HSE06 gives near-interfacial Si-site C in the SiO2/4H-SiC(11-20) system (d = 2.0 Å from interface 2 into a-SiO2, first shell 1 C / 3 O) (remark: one site in one model) a total spin magnetization in charge state +1 of 1 Bohr magnetons, a nearest-neighbor distance of the C atom, to O, charge state +1 of 1.280 angstrom, a net atomic charge on the C atom from IAO population analysis, charge state +1 of 0.81 e and a Hirshfeld spin population of the most spin-polarized atom, C, charge state +1 of 0.59 Bohr magnetons.